Computed values

We ran r2SCAN on monoclinic BiWSbO6 [C2, no. 5] and found that its density is 7.99 g/cm³, its energy above competing phases is 13 meV/atom and its cohesive energy is 5.12 eV/atom.
When monoclinic LiNi2Al8 [P21/c, no. 14] is calculated with r2SCAN, the density is 3.49 g/cm³, the cohesive energy is 3.92 eV/atom and the states at Fermi level is 0.24 per eV per atom.
When cubic Ti2NbSn [Fm-3m, no. 225] is calculated with r2SCAN, the density is 7.15 g/cm³, the energy above competing phases is 66 meV/atom, the cohesive energy is 5.03 eV/atom and the states at Fermi level is 0.84 per eV per atom.
When tetragonal Mg2SnSiAs4 [I-4, no. 82] is calculated with r2SCAN+rVV10, the density is 4.08 g/cm³, the energy above competing phases is 3 meV/atom and the cohesive energy is 3.42 eV/atom.
When monoclinic CaPb2RuO6 [P21/c, no. 14] is calculated with r2SCAN, the density is 7.93 g/cm³, the energy above competing phases is 31 meV/atom, the cohesive energy is 4.71 eV/atom and the states at Fermi level is 0.18 per eV per atom.
When hexagonal Ti6CSe2 [P-62m, no. 189] is calculated with r2SCAN, the density is 5.89 g/cm³, the energy above competing phases is 151 meV/atom, the cohesive energy is 5.26 eV/atom and the states at Fermi level is 0.82 per eV per atom.
When SrPt5 (P6/mmm) is measured, the density is 16.14 g/cm³ (Cu5Ca type). When SrPt5 [P6/mmm] is calculated with r2SCAN+rVV10, the density is 15.95 g/cm³, the energy above competing phases is -38 meV/atom, the cohesive energy is 5.99 eV/atom and the states at Fermi level is 0.49 per eV per atom.
We ran r2SCAN on orthorhombic Cd3PI3 [Cmc21, no. 36] and found that its density is 4.83 g/cm³, its energy above competing phases is -1 meV/atom and its cohesive energy is 2.02 eV/atom.
When orthorhombic Zr3GeO [Cmcm, no. 63] is calculated with r2SCAN, the density is 7.17 g/cm³, the energy above competing phases is 26 meV/atom, the cohesive energy is 6.37 eV/atom and the states at Fermi level is 0.35 per eV per atom.
We ran r2SCAN on orthorhombic Y11Ni4Al9 [Cmmm, no. 65] and found that its density is 4.67 g/cm³, its energy above competing phases is 7 meV/atom, its cohesive energy is 4.51 eV/atom and its states at Fermi level is 0.46 per eV per atom.
When rhombohedral BaSnF6 [R-3, no. 148] is calculated with rev-vdW-DF2, the density is 5.20 g/cm³ and the energy above competing phases is -101 meV/atom.
We ran r2SCAN on monoclinic Mg2Sn2AsP3 [C2, no. 5] and found that its density is 3.67 g/cm³, its energy above competing phases is 2 meV/atom and its cohesive energy is 3.28 eV/atom.